Calculated properties

At the HSE06 ΔSCF on r2SCAN+rVV10 geometries level, a surface Hf atom (bonded to H and 6 O; 1.6 Å below the adsorbate-free surface's top heavy atom; one of 2 alike) beside the adsorbed product of the step O-H* + SiH3(NSi2H6) → O-SiH3* + disilazane on hydroxylated m-HfO$_2$(-111) slab with 2.3 singly coordinated and 2.3 bridge-bonded OH groups per nm² of surface (coverage = 0.76/nm2) (remark: its lab check passed, but had no case like this; the product may have lower forms; less sure for a transition metal in a compound) shows a core-level Hf 4f7/2 binding-energy shift (relative to the substrate's own line) of -0.07 eV.